At the HSE level, Fe_Ti in rutile (TiO2) (spin magnetic moments of 4 and 5 μB in charge states 0 and -1, respectively) (remark: depends on the cell's size; such energies were too low in their lab check) shows a vertical emission energy for radiative capture of an electron by the defect in charge state 0 of 1.45 eV.
At the r²SCAN level, Ta_Cd in cubic CdTe (spin magnetic moments of 1 and 2 μB in charge states +2 and +1, respectively) (remark: such energies were too low in their lab check) shows a vertical emission energy for radiative capture of an electron by the defect in charge state +2 of 0.66 eV, a vertical photoionization energy for electron emission from charge state +1 of 1.08 eV, a vertical emission energy for recombination of a valence band hole with the defect in charge state +1 of 0.09 eV and a vertical optical ionization energy, hole to the valence band, initial charge state +2 of 0.52 eV.